| Formula | Case | Functional | Remark | Result |
|---|---|---|---|---|
| bare α-quartz SiO2(0001), closed by siloxane bridges | reaction HfCl4 → HfCl3* + Cl* (dissociative adsorption), 1.44 nm² cell | RPBE//r2SCAN+rVV10 | r2SCAN+rVV10 missed its lab check on barriers; a lower path may exist; another bond may react more easily; may be largely strain; the saddle may be that of another motion | activation energy of the reverse reaction 0.60 eV |
| amorphous HfO2 with 6.7 OH groups/nm² | O atom (in a molecule with no bond to the surface; bonded to S; one of 2 alike) of intact adsorbed MeSO3H, surface coverage 0.84 nm⁻² | r2SCAN+rVV10 | one small patch, and a learned potential made the glass; at best metastable, as a reacted form is lower | r(O-S) 1.43 Å; height relative to the topmost heavy atom of the surface before adsorption 0.7 Å |